First-principles data

Ba2Sr2IrRhO8 (Amm2) was studied in DFT (LDA) (remark: doubtful: it includes the strain energy of another functional's geometry), where its formation energy equals -2.42 eV/atom.
Al2Ga2PAs2Sb (P2) was studied in PET-OMat-S (machine-learned potential), where its formation energy equals -0.33 eV/atom.